Relaxed structures from a DFT study of Ni on Al's site at the threading edge (a-type) dislocation in AlN (P63mc)

They can include metastable forms and reference structures, such as a clean host or a free molecule. Learned potentials proposed many of the starting structures, and made any amorphous part.

The defect in the perfect supercell (Al335N336Ni, charge +1, net moment 2 μB), relaxed in r2SCAN:
672
Lattice="17.088 -18.8346 0 20.1949 18.8346 0 0 0 9.9566" pbc="T T T"
Al 15.503 -14.333 -0.001
Al 1.553 -0.933 0
Al 35.73 -0.933 0.001
Al 3.138 1.813 -0.001
Al 34.144 1.813 0.001
N 17.086 -17.042 1.855
N 15.526 -14.345 1.89
N 18.649 -14.345 1.889
N 21.75 -14.349 1.886
N 10.873 -11.659 1.884
N 13.979 -11.658 1.885
N 17.088 -11.661 1.887
N 20.197 -11.658 1.885
N 23.303 -11.659 1.884
N 9.32 -8.968 1.883
N 12.427 -8.968 1.883
N 15.534 -8.969 1.884
N 18.642 -8.969 1.884
N 21.749 -8.968 1.883
N 24.856 -8.968 1.883
N 7.767 -6.278 1.883
N 10.874 -6.278 1.882
N 13.981 -6.278 1.882
N 17.088 -6.279 1.883
N 20.195 -6.278 1.882
N 23.302 -6.278 1.882
N 26.409 -6.278 1.882
N 29.516 -6.278 1.883
N 6.213 -3.587 1.884
N 9.32 -3.587 1.883
N 12.427 -3.587 1.882
N 15.534 -3.588 1.882
N 18.641 -3.588 1.882
N 21.748 -3.588 1.882
N 24.855 -3.587 1.882
N 27.963 -3.587 1.883
N 31.07 -3.587 1.885
N 1.554 -0.907 1.891
N 4.659 -0.896 1.887
N 7.767 -0.896 1.884
N 10.874 -0.897 1.882
N 13.981 -0.897 1.882
N 17.088 -0.897 1.881
N 20.195 -0.897 1.882
N 23.302 -0.897 1.882
N 26.409 -0.897 1.883
N 29.516 -0.896 1.885
N 32.623 -0.896 1.888
N 35.728 -0.907 1.891
N 3.115 1.798 1.89
N 6.216 1.795 1.885
N 9.321 1.794 1.883
N 12.428 1.794 1.882
N 15.535 1.794 1.882
N 18.641 1.794 1.881
N 21.748 1.794 1.882
N 24.855 1.794 1.882
N 27.961 1.794 1.883
N 31.067 1.795 1.886
N 34.167 1.798 1.891
N 7.768 4.485 1.884
N 10.875 4.485 1.882
N 13.981 4.484 1.882
N 17.088 4.484 1.882
N 20.195 4.484 1.882
N 23.301 4.484 1.882
N 26.408 4.485 1.883
N 29.514 4.485 1.884
N 32.621 4.485 1.887
N 9.322 7.176 1.883
N 12.428 7.175 1.882
N 15.535 7.175 1.882
N 18.641 7.175 1.882
N 21.748 7.175 1.882
N 24.855 7.175 1.882
N 27.961 7.175 1.883
N 10.875 9.866 1.882
N 13.981 9.866 1.882
N 17.088 9.865 1.883
N 20.195 9.865 1.883
N 23.301 9.865 1.883
N 26.408 9.866 1.882
N 15.535 12.556 1.884
N 18.641 12.555 1.884
N 21.748 12.555 1.884
N 24.855 12.556 1.883
N 17.088 15.245 1.886
N 20.195 15.245 1.887
N 23.302 15.245 1.885
Al 13.969 -15.24 2.484
Al 17.088 -15.201 2.457
Al 20.207 -15.24 2.483
Al 12.422 -12.551 2.475
Al 21.754 -12.551 2.475
Al 15.53 -12.541 2.479
Al 18.646 -12.541 2.479
Al 10.872 -9.863 2.473
Al 13.979 -9.859 2.474
Al 17.088 -9.859 2.474
Al 20.197 -9.859 2.474
Al 23.304 -9.862 2.473
Al 26.41 -9.865 2.472
Al 9.321 -7.174 2.472
Al 12.427 -7.172 2.472
Al 15.534 -7.171 2.472
Al 18.642 -7.171 2.472
Al 21.749 -7.172 2.472
Al 24.856 -7.174 2.472
Al 27.962 -7.175 2.472
Al 4.664 -4.49 2.474
Al 7.77 -4.486 2.472
Al 10.875 -4.484 2.471
Al 13.982 -4.483 2.471
Al 17.088 -4.482 2.471
Al 20.195 -4.483 2.471
Al 23.301 -4.483 2.471
Al 26.407 -4.484 2.472
Al 29.513 -4.486 2.473
Al 3.118 -1.806 2.479
Al 6.22 -1.797 2.474
Al 9.324 -1.794 2.472
Al 12.429 -1.793 2.471
Al 15.535 -1.793 2.471
Al 18.642 -1.793 2.471
Al 21.748 -1.793 2.471
Al 24.853 -1.794 2.471
Al 27.959 -1.795 2.473
Al 31.063 -1.797 2.475
Al 34.165 -1.806 2.48
Al 1.593 0.874 2.458
Al 4.676 0.893 2.479
Al 7.774 0.896 2.474
Al 10.878 0.897 2.472
Al 13.983 0.897 2.471
Al 17.088 0.897 2.471
Al 20.194 0.897 2.471
Al 23.3 0.897 2.471
Al 26.405 0.896 2.472
Al 29.508 0.896 2.474
Al 32.606 0.893 2.48
Al 35.689 0.874 2.46
Al 6.222 3.59 2.475
Al 9.325 3.588 2.473
Al 12.43 3.588 2.471
Al 15.535 3.587 2.471
Al 18.641 3.587 2.471
Al 21.747 3.587 2.471
Al 24.853 3.587 2.472
Al 27.958 3.588 2.473
Al 31.061 3.589 2.476
Al 7.771 6.281 2.473
Al 10.876 6.279 2.472
Al 13.982 6.278 2.471
Al 17.088 6.277 2.471
Al 20.194 6.277 2.471
Al 23.301 6.277 2.471
Al 26.406 6.278 2.472
Al 29.512 6.28 2.473
Al 12.428 8.968 2.472
Al 15.534 8.967 2.472
Al 18.641 8.966 2.472
Al 21.748 8.966 2.472
Al 24.855 8.967 2.472
Al 27.961 8.969 2.472
Al 13.979 11.657 2.472
Al 17.086 11.655 2.473
Al 20.195 11.655 2.473
Al 23.303 11.656 2.473
Al 26.41 11.658 2.472
Al 15.53 14.345 2.474
Al 18.639 14.342 2.476
Al 21.75 14.343 2.476
Al 20.195 17.027 2.484
N 17.088 -15.258 4.358
N 13.98 -15.247 4.381
N 20.196 -15.247 4.38
N 12.428 -12.556 4.375
N 15.535 -12.558 4.378
N 18.64 -12.558 4.377
N 21.748 -12.556 4.374
N 10.874 -9.866 4.373
N 13.981 -9.866 4.374
N 17.088 -9.867 4.374
N 20.194 -9.866 4.373
N 23.302 -9.866 4.372
N 26.409 -9.866 4.372
N 9.321 -7.175 4.372
N 12.428 -7.175 4.372
N 15.535 -7.175 4.372
N 18.641 -7.175 4.372
N 21.748 -7.175 4.372
N 24.855 -7.175 4.371
N 27.962 -7.175 4.372
N 4.66 -4.484 4.374
N 7.767 -4.484 4.372
N 10.874 -4.484 4.371
N 13.981 -4.484 4.371
N 17.088 -4.484 4.371
N 20.195 -4.484 4.371
N 23.302 -4.484 4.371
N 26.409 -4.484 4.372
N 29.516 -4.484 4.373
N 3.106 -1.792 4.378
N 6.213 -1.793 4.374
N 9.32 -1.793 4.372
N 12.428 -1.794 4.371
N 15.534 -1.794 4.371
N 18.641 -1.794 4.371
N 21.748 -1.794 4.371
N 24.855 -1.794 4.371
N 27.962 -1.794 4.373
N 31.07 -1.793 4.375
N 34.177 -1.792 4.379
N 1.544 0.902 4.359
N 4.658 0.897 4.378
N 7.766 0.897 4.373
N 10.874 0.897 4.372
N 13.981 0.897 4.371
N 17.088 0.897 4.371
N 20.195 0.897 4.371
N 23.302 0.897 4.371
N 26.409 0.897 4.372
N 29.516 0.897 4.374
N 32.624 0.897 4.379
N 35.738 0.902 4.36
N 6.214 3.587 4.375
N 9.321 3.587 4.372
N 12.428 3.587 4.371
N 15.535 3.587 4.371
N 18.641 3.587 4.371
N 21.748 3.587 4.371
N 24.855 3.587 4.371
N 27.962 3.587 4.373
N 31.069 3.587 4.375
N 7.767 6.278 4.373
N 10.874 6.278 4.372
N 13.981 6.278 4.371
N 17.088 6.278 4.371
N 20.195 6.278 4.371
N 23.302 6.278 4.371
N 26.409 6.278 4.372
N 29.516 6.278 4.373
N 12.428 8.969 4.371
N 15.534 8.969 4.372
N 18.641 8.969 4.372
N 21.748 8.969 4.372
N 24.855 8.969 4.372
N 27.962 8.969 4.372
N 13.981 11.66 4.372
N 17.088 11.66 4.373
N 20.195 11.66 4.373
N 23.302 11.66 4.373
N 26.409 11.66 4.372
N 15.535 14.351 4.374
N 18.641 14.351 4.375
N 21.748 14.351 4.375
N 20.195 17.04 4.382
Al 17.088 -17.041 4.963
Al 15.529 -14.346 4.96
Al 18.647 -14.346 4.96
Al 21.758 -14.345 4.966
Al 10.87 -11.656 4.963
Al 13.977 -11.655 4.965
Al 17.088 -11.653 4.966
Al 20.199 -11.654 4.965
Al 23.306 -11.656 4.962
Al 9.319 -8.968 4.961
Al 12.426 -8.966 4.962
Al 15.534 -8.965 4.962
Al 18.642 -8.965 4.962
Al 21.75 -8.966 4.962
Al 24.857 -8.967 4.961
Al 7.768 -6.279 4.961
Al 10.874 -6.277 4.961
Al 13.981 -6.276 4.961
Al 17.088 -6.276 4.961
Al 20.195 -6.276 4.961
Al 23.302 -6.277 4.961
Al 26.409 -6.278 4.961
Al 29.515 -6.279 4.961
Al 6.216 -3.59 4.963
Al 9.322 -3.588 4.961
Al 12.429 -3.587 4.96
Al 15.535 -3.586 4.96
Al 18.642 -3.586 4.96
Al 21.748 -3.586 4.96
Al 24.854 -3.587 4.961
Al 27.96 -3.588 4.962
Al 31.066 -3.59 4.963
Al 1.554 -0.904 4.961
Al 4.666 -0.9 4.966
Al 7.771 -0.898 4.963
Al 10.876 -0.897 4.961
Al 13.982 -0.896 4.96
Al 17.088 -0.896 4.96
Al 20.195 -0.896 4.96
Al 23.301 -0.897 4.96
Al 26.406 -0.897 4.961
Al 29.512 -0.898 4.963
Al 32.617 -0.9 4.967
Al 35.728 -0.904 4.962
Al 3.114 1.797 4.96
Al 6.22 1.795 4.965
Al 9.325 1.794 4.962
Al 12.43 1.794 4.96
Al 15.535 1.794 4.96
Al 18.641 1.794 4.96
Al 21.747 1.794 4.96
Al 24.853 1.794 4.961
Al 27.958 1.794 4.962
Al 31.062 1.795 4.965
Al 34.169 1.797 4.961
Al 7.773 4.487 4.962
Al 10.877 4.485 4.961
Al 13.982 4.484 4.96
Al 17.088 4.484 4.96
Al 20.194 4.484 4.96
Al 23.3 4.484 4.96
Al 26.406 4.485 4.961
Al 29.51 4.486 4.963
Al 32.613 4.49 4.966
Al 9.323 7.176 4.961
Al 12.429 7.175 4.961
Al 15.535 7.174 4.96
Al 18.641 7.173 4.96
Al 21.748 7.173 4.96
Al 24.854 7.174 4.961
Al 27.959 7.176 4.961
Al 10.875 9.866 4.961
Al 13.981 9.864 4.961
Al 17.087 9.863 4.961
Al 20.195 9.863 4.961
Al 23.302 9.863 4.961
Al 26.408 9.865 4.961
Al 15.533 12.553 4.962
Al 18.64 12.551 4.963
Al 21.749 12.551 4.963
Al 24.856 12.553 4.962
Al 17.086 15.241 4.965
Al 20.195 15.237 4.966
Al 23.304 15.241 4.965
N 17.088 -17.04 6.871
N 15.539 -14.355 6.867
N 18.637 -14.354 6.867
N 21.748 -14.35 6.865
N 10.874 -11.66 6.862
N 13.982 -11.661 6.864
N 17.088 -11.661 6.865
N 20.194 -11.661 6.864
N 23.302 -11.659 6.862
N 9.32 -8.969 6.861
N 12.428 -8.969 6.862
N 15.535 -8.97 6.862
N 18.641 -8.97 6.862
N 21.748 -8.969 6.861
N 24.856 -8.969 6.861
N 7.767 -6.278 6.861
N 10.874 -6.278 6.861
N 13.981 -6.279 6.861
N 17.088 -6.279 6.861
N 20.195 -6.279 6.861
N 23.302 -6.278 6.86
N 26.409 -6.278 6.861
N 29.516 -6.278 6.861
N 6.213 -3.587 6.862
N 9.32 -3.587 6.861
N 12.427 -3.587 6.86
N 15.534 -3.588 6.86
N 18.641 -3.588 6.86
N 21.748 -3.588 6.86
N 24.855 -3.587 6.86
N 27.963 -3.587 6.861
N 31.07 -3.587 6.863
N 1.552 -0.891 6.868
N 4.659 -0.896 6.865
N 7.766 -0.896 6.862
N 10.874 -0.897 6.861
N 13.981 -0.897 6.86
N 17.088 -0.897 6.86
N 20.195 -0.897 6.86
N 23.302 -0.897 6.86
N 26.409 -0.897 6.861
N 29.517 -0.896 6.863
N 32.624 -0.896 6.866
N 35.731 -0.89 6.869
N 3.101 1.793 6.867
N 6.212 1.794 6.864
N 9.32 1.794 6.861
N 12.428 1.794 6.86
N 15.535 1.794 6.86
N 18.641 1.794 6.86
N 21.748 1.794 6.86
N 24.855 1.794 6.861
N 27.963 1.794 6.862
N 31.071 1.794 6.865
N 34.182 1.793 6.869
N 7.767 4.485 6.862
N 10.874 4.485 6.861
N 13.981 4.484 6.86
N 17.088 4.484 6.86
N 20.195 4.484 6.86
N 23.302 4.484 6.86
N 26.408 4.485 6.861
N 29.516 4.485 6.863
N 32.623 4.484 6.865
N 9.321 7.175 6.861
N 12.428 7.175 6.86
N 15.535 7.175 6.86
N 18.641 7.175 6.86
N 21.748 7.175 6.86
N 24.855 7.175 6.86
N 27.962 7.175 6.861
N 10.875 9.866 6.861
N 13.981 9.866 6.861
N 17.088 9.866 6.861
N 20.195 9.866 6.861
N 23.301 9.866 6.861
N 26.408 9.866 6.861
N 15.535 12.557 6.862
N 18.642 12.557 6.863
N 21.748 12.557 6.863
N 24.854 12.557 6.862
N 17.089 15.249 6.865
N 20.195 15.248 6.866
N 23.3 15.249 6.864
Al 17.088 -15.245 7.442
Al 26.41 -9.865 7.45
Al 9.321 -7.174 7.45
Al 21.749 -7.173 7.45
Al 24.856 -7.174 7.45
Al 27.962 -7.175 7.45
Al 10.875 -4.484 7.45
Al 13.982 -4.483 7.449
Al 17.088 -4.483 7.449
Al 20.195 -4.483 7.449
Al 23.301 -4.483 7.45
Al 26.407 -4.484 7.45
Al 12.429 -1.793 7.449
Al 15.535 -1.793 7.449
Al 18.642 -1.793 7.449
Al 21.748 -1.793 7.449
Al 24.854 -1.794 7.45
Al 1.555 0.897 7.441
Al 10.877 0.897 7.45
Al 13.982 0.897 7.449
Al 17.088 0.897 7.449
Al 20.195 0.897 7.449
Al 23.3 0.897 7.449
Al 35.729 0.897 7.441
Al 12.43 3.588 7.45
Al 15.535 3.587 7.449
Al 18.641 3.587 7.449
Al 21.747 3.587 7.449
Al 24.853 3.587 7.45
Al 10.876 6.279 7.45
Al 13.982 6.278 7.449
Al 17.088 6.277 7.449
Al 20.194 6.277 7.449
Al 23.301 6.277 7.45
Al 12.428 8.968 7.45
Al 15.534 8.967 7.45
Al 24.855 8.968 7.45
Al 13.974 -15.243 7.453
Al 20.203 -15.242 7.452
Al 12.423 -12.552 7.453
Al 21.753 -12.551 7.452
Al 15.534 -12.548 7.452
Al 18.643 -12.548 7.452
Al 10.872 -9.863 7.451
Al 13.98 -9.861 7.451
Al 17.088 -9.86 7.452
Al 20.196 -9.861 7.451
Al 23.304 -9.863 7.451
Al 12.427 -7.173 7.45
Al 15.534 -7.172 7.45
Al 18.642 -7.172 7.45
Al 4.663 -4.488 7.451
Al 7.769 -4.485 7.451
Al 29.513 -4.486 7.451
Al 3.113 -1.798 7.453
Al 6.219 -1.796 7.452
Al 9.324 -1.794 7.45
Al 27.959 -1.795 7.451
Al 31.064 -1.796 7.453
Al 34.17 -1.798 7.453
Al 4.668 0.894 7.452
Al 7.772 0.896 7.451
Al 26.406 0.896 7.45
Al 29.511 0.896 7.452
Al 32.615 0.894 7.453
Al 6.22 3.589 7.452
Al 9.325 3.588 7.451
Al 27.958 3.588 7.451
Al 31.063 3.589 7.453
Al 7.771 6.28 7.451
Al 26.407 6.278 7.45
Al 29.512 6.28 7.451
Al 18.641 8.966 7.45
Al 21.748 8.967 7.45
Al 27.961 8.969 7.45
Al 13.98 11.658 7.45
Al 17.087 11.656 7.451
Al 20.195 11.655 7.451
Al 23.303 11.656 7.451
Al 26.409 11.658 7.45
Al 15.531 14.347 7.452
Al 18.639 14.344 7.453
Al 21.75 14.344 7.453
Al 20.195 17.033 7.454
N 26.409 -9.865 9.35
N 9.321 -7.175 9.35
N 12.428 -7.175 9.35
N 21.748 -7.175 9.35
N 24.855 -7.175 9.35
N 27.962 -7.175 9.35
N 10.874 -4.484 9.35
N 13.981 -4.484 9.349
N 17.088 -4.484 9.349
N 20.195 -4.484 9.349
N 23.302 -4.484 9.349
N 26.409 -4.484 9.35
N 12.428 -1.794 9.349
N 15.535 -1.794 9.349
N 18.641 -1.794 9.349
N 21.748 -1.794 9.349
N 24.855 -1.794 9.35
N 10.874 0.897 9.35
N 13.981 0.897 9.349
N 17.088 0.897 9.349
N 20.195 0.897 9.349
N 23.302 0.897 9.349
N 12.428 3.587 9.349
N 15.535 3.587 9.349
N 18.641 3.587 9.349
N 21.748 3.587 9.349
N 24.855 3.587 9.35
N 10.874 6.278 9.35
N 13.981 6.278 9.349
N 17.088 6.278 9.349
N 20.195 6.278 9.349
N 23.302 6.278 9.349
N 26.409 6.278 9.35
N 12.427 8.969 9.35
N 15.534 8.969 9.35
N 18.641 8.969 9.35
N 21.748 8.969 9.35
N 24.855 8.969 9.35
N 13.976 -15.244 9.355
N 17.088 -15.216 9.374
N 20.2 -15.244 9.354
N 12.427 -12.555 9.353
N 15.534 -12.556 9.353
N 18.642 -12.556 9.353
N 21.749 -12.555 9.352
N 10.874 -9.865 9.351
N 13.981 -9.865 9.351
N 17.088 -9.867 9.352
N 20.195 -9.865 9.351
N 23.302 -9.865 9.35
N 15.535 -7.175 9.35
N 18.641 -7.175 9.35
N 4.661 -4.484 9.351
N 7.767 -4.484 9.35
N 29.516 -4.484 9.351
N 3.107 -1.794 9.353
N 6.213 -1.793 9.352
N 9.32 -1.794 9.35
N 27.962 -1.794 9.351
N 31.07 -1.793 9.353
N 34.176 -1.794 9.354
N 1.581 0.882 9.375
N 4.661 0.898 9.353
N 7.768 0.896 9.351
N 26.408 0.897 9.35
N 29.515 0.896 9.351
N 32.622 0.897 9.354
N 35.703 0.882 9.377
N 6.216 3.588 9.352
N 9.321 3.587 9.35
N 27.962 3.587 9.351
N 31.067 3.588 9.353
N 7.768 6.278 9.351
N 29.515 6.278 9.351
N 27.962 8.969 9.35
N 13.981 11.66 9.35
N 17.087 11.659 9.351
N 20.195 11.659 9.351
N 23.302 11.659 9.351
N 26.409 11.66 9.35
N 18.64 14.349 9.353
N 21.749 14.349 9.353
N 15.534 14.35 9.352
N 20.195 17.035 9.355
Ni 17.087 -17.042 9.915
Al 21.763 -14.342 9.943
Al 10.869 -11.655 9.941
Al 13.974 -11.651 9.942
Al 17.088 -11.653 9.943
Al 20.202 -11.651 9.942
Al 23.307 -11.655 9.941
Al 9.319 -8.967 9.939
Al 12.425 -8.965 9.94
Al 15.534 -8.964 9.941
Al 18.642 -8.964 9.941
Al 21.751 -8.965 9.94
Al 24.857 -8.967 9.939
Al 7.768 -6.279 9.939
Al 10.874 -6.277 9.939
Al 13.981 -6.276 9.939
Al 17.088 -6.275 9.939
Al 20.195 -6.276 9.939
Al 23.302 -6.276 9.939
Al 26.409 -6.278 9.939
Al 29.515 -6.279 9.94
Al 6.217 -3.59 9.941
Al 9.323 -3.588 9.939
Al 12.429 -3.587 9.939
Al 15.535 -3.586 9.938
Al 18.642 -3.586 9.938
Al 21.748 -3.586 9.939
Al 24.854 -3.587 9.939
Al 27.96 -3.588 9.94
Al 31.066 -3.59 9.941
Al 4.666 -0.9 9.944
Al 7.771 -0.898 9.941
Al 10.877 -0.897 9.939
Al 13.982 -0.896 9.938
Al 17.088 -0.896 9.938
Al 20.195 -0.896 9.938
Al 23.301 -0.897 9.939
Al 26.406 -0.897 9.939
Al 29.511 -0.898 9.941
Al 32.617 -0.9 9.945
Al 6.225 1.796 9.942
Al 9.326 1.794 9.94
Al 12.43 1.794 9.939
Al 15.535 1.794 9.938
Al 18.641 1.794 9.938
Al 21.747 1.794 9.938
Al 24.853 1.794 9.939
Al 27.957 1.794 9.94
Al 31.058 1.795 9.943
Al 7.774 4.487 9.941
Al 10.878 4.485 9.939
Al 13.983 4.484 9.939
Al 17.088 4.484 9.938
Al 20.194 4.484 9.938
Al 23.3 4.484 9.939
Al 26.405 4.485 9.939
Al 29.509 4.487 9.941
Al 32.608 4.493 9.944
Al 9.324 7.177 9.939
Al 12.429 7.175 9.939
Al 15.535 7.174 9.939
Al 18.641 7.173 9.939
Al 21.748 7.173 9.939
Al 24.854 7.174 9.939
Al 27.959 7.176 9.94
Al 10.875 9.866 9.939
Al 13.981 9.864 9.939
Al 17.087 9.863 9.939
Al 20.194 9.862 9.94
Al 23.302 9.863 9.939
Al 26.408 9.865 9.939
Al 18.64 12.549 9.941
Al 21.749 12.549 9.941
Al 15.533 12.552 9.94
Al 24.857 12.553 9.94
Al 17.084 15.237 9.943
Al 20.195 15.231 9.944
Al 23.306 15.237 9.942
Al 18.673 -14.333 9.955
